DFT results

compound; symmetry; theory; ΔHf [eV atom⁻¹]
Cu3GeF8; C222; r2SCAN meta-GGA; -1.9
Na3MgIn3Br8; R-3m; r2SCAN+rVV10; -1.3
Mn3Ni; I4/mmm; r2SCAN meta-GGA; -0.1
C17H16N2O3; P-1; r2SCAN+rVV10; -0.1
Ba2Pd4InGe3; P-4m2; r2SCAN meta-GGA; -0.7
Nb2NiSe2S4; C2/m; r2SCAN+rVV10; -0.9
Hf2GaN; R-3m; r2SCAN meta-GGA; -1.2
Li2Cr3PaN6; C2/m; r2SCAN meta-GGA; -1.0
La5GaTe4; I4/m; r2SCAN+rVV10; -1.6
Sr4SnS5; I4; r2SCAN+rVV10; -2.1
RhSi4; P3121; r2SCAN meta-GGA; -0.2
Ho2Al; Pnma; r2SCAN meta-GGA; -0.4
V4Al3; I4/mmm; r2SCAN meta-GGA; -0.2
TiPdPb; F-43m; r2SCAN meta-GGA; -0.4
TaNiIr; P63/mmc; r2SCAN meta-GGA; -0.5
TiP2H8Br6; P-3m1; r2SCAN+rVV10; -0.6